{"compound": "clean Ni(111)", "system": "band of the symmetric Mo-O stretch of O bonded to Mo and Ni (one mode per cell) at the reacting site after the step MoO2Cl2 → MoO2Cl* + Cl*, 0.8 nm² supercell", "method": "rev-vdW-DF2", "remark": "the product may have lower forms", "mean length of the stretching bonds [Å]": 1.765}
{"compound": "intermediate in the aqueous oxidation of the Si-C bond of Si(OSiH3)(OH)2-CH3 (a cluster model of a low-k organosilicate) by peracetic acid", "system": "3 further explicit waters, etchant at 1 mol/L, multistep oxidation; at this point: adduct", "method": "B3LYP-D4/C-PCM", "Si-C distance (bond to the leaving group) [Å]": 1.865}
{"compound": "ZnF2(110)", "system": "ligand transfer F* + SiCl(CH3)3 → Cl* + SiF(CH3)3, which hands Cl to a top Zn atom (originally bonded to 5 F), 1.65 nm² cell", "method": "HSE06-D3(BJ)//r2SCAN+rVV10", "remark": "r2SCAN+rVV10 missed its lab check on barriers", "activation barrier (from the adsorbed state) [eV]": 0.92, "transition-state energy (relative to the separated reactants) [eV]": -0.11, "reverse barrier (from the adsorbed products) [eV]": 1.03}
{"compound": "wurtzite BeO", "space_group": "P63mc", "system": "B on Be's site next to interstitial H, charge -2", "method": "r²SCAN", "remark": "such values missed their lab check", "initial-state O 1s binding-energy shift from the perfect crystal (one atom 1.8 Å from the defect's centre, the lower in value of 2 sorts there) [eV]": -0.89, "initial-state O 1s binding-energy shift from the perfect crystal (one atom 1.8 Å from the defect's centre, the higher in value of 2 sorts there) [eV]": -0.72, "initial-state O 1s binding-energy shift from the perfect crystal (one atom 2.1 Å from the defect's centre) [eV]": -3.46, "initial-state O 1s binding-energy shift from the perfect crystal (one atom 2.3 Å from the defect's centre) [eV]": -2.92, "initial-state O 1s binding-energy shift from the perfect crystal (one atom 2.8 Å from the defect's centre) [eV]": -1.08, "initial-state O 1s binding-energy shift from the perfect crystal (one atom 3.1 Å from the defect's centre) [eV]": -1.04}
{"compound": "amorphous ternary oxide containing indium and zinc in a mole ratio of 1 to 5", "system": "interstitial H (charge 0; as H on metal; nearest metals Zn at 1.6 Å, Zn at 1.8 Å, In at 2.7 Å, Zn at 2.9 Å and Zn at 2.9 Å)", "method": "HSE", "remark": "not checked against measurements; a learned potential made the glass; the structure isn't a minimum in HSE06", "energy relative to the mean of the two neighbouring charge states (positive if this form is never stable, counting only the hydride at -1) [eV]": 2.27}
{"compound": "tetragonal ordered Mg0.5Zn0.5Se", "space_group": "P-4m2", "system": "Ge_Zn, atomically ordered alloy", "method": "G0W0@r2SCAN + r2SCAN+rVV10 relaxation energies", "remark": "the host's gap may be too narrow; not converged with the cell's size; not checked against measurements", "transition level above valence band (+2/+1) [eV]": 1.52, "transition level above valence band (+1/0) [eV]": 1.75}
{"compound": "gas-phase oxidative addition Cu(hfac) + N2H4 → Cu(hfac)(NH2)2", "system": "hfac: hexafluoroacetylacetonate", "method": "transition-state theory with Eckart tunneling on PBE0-D3(BJ)//ωB97X-D3(BJ)", "remark": "the same calculation in ωB97M-V missed its lab check on rates; spin-contaminated; may be far slower at low pressure; the pair may be trapped as a complex", "log10 of the rate constant in cm³ molecule⁻¹ s⁻¹ (100 °C, high-pressure limit)": -17.1, "log10 of the rate constant in cm³ molecule⁻¹ s⁻¹ (200 °C, high-pressure limit)": -16.6, "log10 of the rate constant in cm³ molecule⁻¹ s⁻¹ (300 °C, high-pressure limit)": -16.2, "log10 of the rate constant in cm³ molecule⁻¹ s⁻¹ (400 °C, high-pressure limit)": -15.8}
{"compound": "monoclinic HfO2", "space_group": "P2_1/c", "system": "C_O-La_Hf pair, 3-coordinate O site, mean O–Hf bond length 2.08 Å, spin-only moments 1 μB (charge +2) and 2 μB (charge +1), charge +2 in a higher-lying local minimum", "method": "r²SCAN", "remark": "it has rearranged away from the named sites; one charge is never the lowest (negative U); the host also self-traps holes; such energies were too low in their lab check", "vertical emission energy if radiative (hole capture at charge +1) [eV]": 0.36, "vertical photoionization energy (hole release from charge +2) [eV]": 3.00}
{"compound": "α-Al2O3", "space_group": "R-3c", "system": "C_O-La_Al pair, charge -1, spin 1/2, about C1 symmetry, nucleus: Al with 5 O at 1.89 to 2.04 Å and 1 C at 1.96 Å, 1.96 Å from the atom with the most spin", "method": "DD-PBE0 on HSE06 geometries", "remark": "the isotropic part lacks core polarization", "isotropic ²⁷Al hyperfine coupling a [MHz]": -26.1, "axial ²⁷Al hyperfine coupling b (A∥ = a + 2b) [MHz]": 1.86}
{"compound": "the aqueous cleavage of the Si-Si bond of SiH(OH)2-SiH3 (a cluster model of silicon) by OH⁻ with N(CH3)4⁺", "system": "3 further explicit waters, etchant at 1 mol/L, its parts already together, associative path", "method": "PBE0-D3(BJ)/SMD//B3LYP-D4", "remark": "this method missed its lab check", "Gibbs energy of the reactant complex relative to the separated reactants (25 °C) [kJ/mol]": -25.7, "Gibbs energy of the first intermediate relative to the separated reactants (adduct, 25 °C) [kJ/mol]": 6.0, "Gibbs energy of the second transition state relative to the separated reactants (Si-Si breaks, 25 °C) [kJ/mol]": 11.6, "Gibbs energy of the second intermediate relative to the separated reactants (with the bond broken and a new group on the center, 25 °C) [kJ/mol]": -29.4, "Gibbs energy of the third transition state relative to the separated reactants (H transfer, 25 °C) [kJ/mol]": -26.3, "Gibbs energy of the product complex relative to the separated reactants (25 °C) [kJ/mol]": -112.0}
{"compound": "ZrO2(001) (monoclinic phase, bare surface)", "system": "etch step CHF3(g) → CF2 (near the surface, with no covalent bond to it) + F (on 2 Zr) + H (on 1 O) (CHF3 breaking its C-F bond), surface unit cell of 1.07 nm²", "method": "r2SCAN+rVV10", "remark": "other bonds change too; the surface is metastable, as it has a lower form", "F-C distance at the transition state (a bond that the reaction breaks) [Å]": 1.89, "lower bound on the transition state's imaginary frequency [cm-1]": 782}
{"compound": "amorphous InGaZnO4", "system": "reaction In-O + H2S → In-SH + H-O of one molecule with one In-O bond, at one 2.09 Å bond picked for a low transition state, with the attacked In bonded to 5 O, and the leaving O to 1 Zn and 2 In at angles of 93° and 132° to the bond", "method": "r2SCAN on r2SCAN+rVV10 geometries", "remark": "the same calculation in r2SCAN+rVV10 missed its lab check on reaction energies; a learned potential made the glass; other bonds change too; the search is unsure in glasses with a metal; the molecule falls apart with next to no barrier; includes a lasting rearrangement of the glass", "reaction energy (from the free gas and the empty glass, negative if favourable) [eV]": 0.38}
{"compound": "one Ga atom on a free-standing octahedral (1T) HfSe2 monolayer missing one Se atom from the upper face and a nearest Se atom from the lower face", "method": "rev-vdW-DF2 on r2SCAN+rVV10 geometries", "remark": "the same calculation in r2SCAN+rVV10 missed its lab check; the empty opening is metastable", "binding energy (at its deepest site, against the free atom, positive if bound) [eV]": 2.40, "energy relative to an adatom on the pristine sheet (at its deepest site) [eV]": -0.15}
{"compound": "amorphous indium gallium zinc oxide with an atomic ratio of In:Ga:Zn = 3:2:1", "system": "In atom (bonded to 6 O; 3.91 Å from the defect) at an O vacancy holding one H (charge -1; as H on metal; the missing O was bonded to 3 In; nearest metals In at 1.9 Å, In at 2.0 Å, In at 2.4 Å, In at 3.0 Å and Ga at 3.5 Å)", "method": "HSE06 on r2SCAN geometries", "remark": "such values missed their lab check, which had only other elements; a learned potential made the glass; metals trap two of the electrons, and in HSE06 such forms are almost never as stable as charge +1; the sign means little, as η is near 1", "quadrupole coupling C_Q of ¹¹⁵In [MHz]": -136}
{"compound": "orthorhombic ZrSi2", "space_group": "Cmcm", "system": "vacancy-mediated Ca diffusion, Si-site substitution with a V_Si partner, c < a < b setting, rich conditions bounded by elemental references or zero vacancy formation energy, other phases neglected", "method": "PBEsol on r2SCAN geometries", "remark": "the same calculation in r2SCAN missed its lab check; diffusion in real samples may be far faster", "activation energy of diffusion with equilibrium vacancies (Zr-rich) [eV]": 0.75, "activation energy of diffusion with equilibrium vacancies (Si-rich) [eV]": 1.89}
{"compound": "zinc-blende CdTe", "system": "Sn_Cd", "method": "r2SCAN+rVV10 with HSE06 band edges", "remark": "such peaks were too low in GaN", "emission peak if radiative (hole capture at charge 0) [eV]": 0.70}
{"compound": "clean Re(0001)", "system": "ordered monolayer of the amine C4H11N (R-NH2 → RNH2*, R = butyl), coverage 3.81 molecules nm⁻², 1 per surface cell", "method": "r2SCAN+rVV10 on rev-vdW-DF2 geometries", "remark": "not checked against measurements", "reaction energy per molecule (from the uncoated surface and the gas, negative if favourable) [eV]": -1.44, "work function of the uncoated surface [eV]": 5.19}
{"compound": "CF2CCHCCF* → CCCHCCF2* + F* step on a θ-CuAl2(101) slab with mixed Al/Cu termination", "method": "rev-vdW-DF2", "remark": "not checked against measurements", "reaction energy (each species adsorbed separately) [eV]": -1.81}
{"compound": "amorphous In-Zn oxide (In:Zn = 1:2)", "system": "Zn atom (bonded to 4 O at 1.92 to 2.10 Å), defect-free, quenched sample 7", "method": "LAK on r2SCAN geometries", "remark": "such values missed their lab check; a learned potential made the glass; the sign means little, as η is near 1", "quadrupole coupling C_Q of ⁶⁷Zn [MHz]": -19.2}
{"compound": "interstitial H in non-crystalline In-W oxide of metal ratio In:W = 5:1", "system": "simulation cell of 165 atoms, sample ID 5, Fermi level at the conduction band bottom, energies vs. ½H2", "method": "HSE06 (relaxed in HSE06)", "remark": "a learned potential made the glass; not checked against measurements", "formation energy at the most stable site (charge +1) [eV]": -0.70, "formation energy at the most stable site (charge -1, counting only the hydride at -1) [eV]": 0.38, "formation energy at the most stable site (charge -1, as a hydroxyl beside two trapped electrons) [eV]": -0.28}
{"compound": "Ce-doped polar orthorhombic ZrO2 (Pca2₁) with Ce on 12.5% of cation sites", "system": "(001) epitaxial film, biaxial strain of +2%, alloy modelled by one Zr28Ce4O64 SQS, spatially uniform switching where the spacer layers turn polar and the polar layers turn into spacers", "method": "LDA", "remark": "not checked against measurements", "switching barrier [meV per formula unit]": 22.5, "energy of the reversed state relative to the start, with the dopants left in place [meV per formula unit]": 3.9, "spontaneous polarization (half the charge switched along c) [μC/cm²]": 44.4}
{"compound": "clean InP(110)", "system": "C atom (bonded to O and 2 C) of intact adsorbed hexafluoroacetylacetone (enol), at a coverage of 0.68/nm²", "method": "HSE06 ΔSCF on r2SCAN+rVV10 geometries", "remark": "its lab check passed, but had no case like this", "core-level C 1s binding energy (from the vacuum level of the adsorbate-free surface, calibrated to one measured line) [eV]": 291.16}
{"compound": "extra germanium atom in porous organosilicate glass (SiCOH) with a 2:3 methyl-to-Si ratio", "system": "charge state +1, E_F at midgap, averaged over the lowest-energy site of each cell", "method": "PBEsol on r2SCAN geometries", "remark": "not checked against measurements; the glass is a bond-switching model", "solution energy (against bulk Ge) [eV]": 3.17, "solution energy (against a free Ge atom) [eV]": -0.98}
{"compound": "rutile TiO2, clean (110) surface", "system": "ordered monolayer of the phosphonic acid C4H11O3P (R-PO(OH)2 → RPO3H* + H*, R = butyl, H* on a surface anion)", "method": "optB88-vdW on rev-vdW-DF2 geometries", "remark": "not checked against measurements; sensitive to the slab's thickness; a small difference, which magnifies errors; at one density or more, protons moved, so the layer isn't quite the equation's product", "reaction energy per added molecule (on going from 2.61 to 3.49 per nm², negative if favourable) [eV]": -2.0}
{"compound": "entrance-channel complex between Rh(acac)(CO) and HBr on the gas-phase oxidative-addition path to RhH(acac)Br(CO)", "system": "singlet; acac: acetylacetonate", "method": "ωB97X-D3(BJ)", "entropy at 298 K and 1 bar relative to the separated reactants [J/(mol K)]": -141.3, "total Hirshfeld charge on the first reactant's atoms [e]": -0.19}
{"compound": "amorphous ternary oxide containing indium and gallium in a mole ratio of 1 to 5", "system": "O atom (bonded to 1 In and 2 Ga; 3.57 Å from the defect) at an O vacancy holding one H (charge +1; as H on metal; the missing O was bonded to 1 In and 2 Ga; nearest metals Ga at 1.7 Å, In at 2.2 Å, Ga at 2.8 Å, Ga at 3.0 Å and Ga at 3.3 Å)", "method": "LAK on r2SCAN geometries", "remark": "such values missed their lab check; a learned potential made the glass; includes a lasting rearrangement of the glass", "quadrupole coupling C_Q of ¹⁷O [MHz]": 5.15}
{"compound": "SiCl4 adsorbed on (112)-oriented, Si-terminated tetragonal MoSi2 after prior adsorption of 19.4 Mo atoms/nm²", "system": "1.24 nm² surface supercell", "method": "RPBE//rev-vdW-DF2", "remark": "the same calculation in rev-vdW-DF2 missed its lab check on clean surfaces; an adsorbed state may be short-lived; it may split as it lands", "adsorption energy (negative if bound) [eV]": -0.01}
{"compound": "gaseous CuMe2", "system": "name: dimethylcopper", "method": "binary-encounter-Bethe (BEB) theory on G0W0 levels//ωB97X-D3(BJ)", "remark": "not checked against measurements", "peak total electron-impact ionization cross section [Å²]": 10.0, "electron energy at the peak of the ionization cross section [eV]": 92}
{"compound": "one additional W atom in an amorphous SiOₓ network with x = 1.5", "system": "averaged over cells with only the lowest-energy site of each counted", "method": "HSE06 on r2SCAN geometries", "remark": "not checked against measurements; the glass is a bond-switching model", "transition level above valence band (+2/+1) [eV]": 0.43, "transition level above valence band (+1/0) [eV]": 0.97}
{"compound": "(0001)-oriented beta-Si3N4 with surface concentrations of 6.0 NH2/nm2 and 6.0 NH/nm2", "system": "reaction N-AlEt2* + NH3 + NH3 → N-AlEt(NH2)* + C2H6 + NH3 (co-reactant's ligand exchange; following N-H* + AlEt3 → N-AlEt2* + C2H6; the grafted Al is bonded to one N and two NH2 of the surface), 1.50 nm² surface cell", "method": "rev-vdW-DF2//r2SCAN+rVV10", "remark": "not checked against measurements", "reaction energy (from the separated reactants to the separated products) [eV]": -0.64, "reaction energy (from the separated reactants to the separated products, at the best site found) [eV]": -1.21, "reaction energy (from the separated reactants to the adsorbed products, before desorption) [eV]": -1.14, "desorption energy of both gaseous products [eV]": 0.50}
{"compound": "amorphous ternary oxide containing gallium and zinc in a mole ratio of 2 to 1", "system": "O atom (bonded to 2 Ga and 1 Zn; to 2 Ga without the defect; 3.81 Å from the defect) at an O vacancy holding two H (charge 0; as two H on metals; the missing O was bonded to 2 Ga and 1 Zn; nearest metals Ga at 1.7 Å, Zn at 1.8 Å, Ga at 2.1 Å, Ga at 3.0 Å and Ga at 3.3 Å)", "method": "HSE06 on r2SCAN geometries", "remark": "such values missed their lab check; a learned potential made the glass", "quadrupole coupling C_Q of ¹⁷O [MHz]": -5.49}
{"compound": "Pd2Al3", "space_group": "P-3m1", "system": "free-standing 1.25 nm diameter [0001] nanowire, 40 atoms per repeat, as Al24Pd16, 300 K, current along the wire", "method": "PBEsol on rescaled r2SCAN geometries", "remark": "not checked against measurements", "ballistic conductance (Fermi level shifted by -0.2 eV) [G₀]": 8.56, "ballistic conductance (Fermi level shifted by -0.1 eV) [G₀]": 8.33, "ballistic conductance (Fermi level shifted by +0.1 eV) [G₀]": 8.09, "ballistic conductance (Fermi level shifted by +0.2 eV) [G₀]": 9.81}